Simulation summary

* bare Mo(110) vs. methylated a-SiO2 as a SiOCH model (2.8 nm⁻² Si-CH3, 1.4 nm⁻² OH), initial uptake of bis(ethylcyclopentadienyl)ruthenium after the inhibitor acetylacetone (enol) (100 Pa; a layer with a one-molecule gap in each cell wherever it stays), p_precursor = 10 Pa: transition-state theory on optB88-vdW//r²SCAN+rVV10 (no better than guessing on published processes) (remark: r2SCAN+rVV10 missed its lab check on sticking probabilities; first steps on ideal surfaces, not a film's selectivity; one patch of a glass that a learned potential made; the slab may have a lower form; this approach missed its lab check on selectivity; uptake on Mo(110) may be too high; uptake on SiOCH may be too high) log10 of the Mo(110)/SiOCH uptake rate ratio at 250 °C 4.1, log10 of the Mo(110)/SiOCH uptake rate ratio at 350 °C 2.6